1. HfO2 (space group Pca21), Si on Hf's site next to a vacancy of O, charge +1, spin 1/2, on the O site with 4 Hf at a mean 2.18 Å, about C1 symmetry, nucleus: Hf with 6 O at 2.02 to 2.26 Å, with the most spin: HSE (remark: hardly checked against measurements for such a metal; the electron may be partly the host's own; the orbital term is left out, and may be large; the isotropic part lacks core polarization) principal ¹⁷⁷Hf hyperfine value (smallest in size) 140 MHz, principal ¹⁷⁷Hf hyperfine value (middle in size) 147 MHz, principal ¹⁷⁷Hf hyperfine value (largest in size) 179 MHz